DFT results

[PET-OMat-S (machine-learned potential)] NiPdPt2Bi4 [P2/m]: E_mix (ref. NiPtBi2 and PdPtBi2, both P-3m1) = 9.419 meV atom⁻¹